Computed values

At the PBEsol level, Au at the Σ3 (112)[1-10] symmetric tilt grain boundary in bcc Mo (one solute atom per 0.73 nm²) (remark: the same calculation in r2SCAN missed its lab check) shows an energy change on moving the solute from a substitutional site in bulk Mo to the most stable segregation site of -0.52 eV.

According to r2SCAN+rVV10, Sn at the coincidence interface of Mo(110) with two sheets of graphene (one solute atom per 1.12 nm², matched at 16:22 surface cells, rotated by 6.2°, graphene strained by -0.1% and -2.6%) (remark: not checked against measurements; an idealized interface, with no sites tried inside the graphene) has an energy change on moving the solute from a substitutional site in bulk Mo to the most stable segregation site of -1.61 eV.